Calculated properties

SnSe2, sheet, +3% biaxial strain in its plane by PBE => strain-induced change in total energy 16.84 meV atom⁻¹, average in-plane stress (tensile positive) 1.912 N/m
monoclinic scandium(III) oxide (space group C2/m, #12), -3.6% uniaxial deformation along [001] by PET-OMat-S (machine-learned potential) => strain-induced change in total energy 10.12 meV atom⁻¹, uniaxial stress (+ tensile, − compressive) -7.123 GPa